| formula | space group | system | method | calculated minimum direct band gap [eV] |
|---|---|---|---|---|
| SnNa$_{2}$BeS$_{4}$ | I$\bar{4}$, #82 | - | HSE | 3.446 |
| AlBF$_{4}$ | I$\bar{4}$2m, #121 | on the lattice of GaBF4 | DD-RSH-CAM | 7.057 |
| Cu2InGaS4 | I-4 | - | HSE | 3.213 |
| CdCa$_{2}$Te$_{3}$ | P$\bar{3}$m1, #164 | - | GGA-PBEsol | 1.634 |
| K3H2F | Immm | at 4.5 GPa | HSE | 5.334 |
| Li$_{2}$KAs | R3m, #160 | on the lattice of KLi2P | B3LYP | 1.329 |
| cubic double perovskite strontium aluminum niobate | - | - | LDA | 3.082 |
| HfSi$_{3}$C$_{4}$ | P$\bar{4}$m2, #115 | on the lattice of TiSi3C4 | DD-RSH-CAM | 1.772 |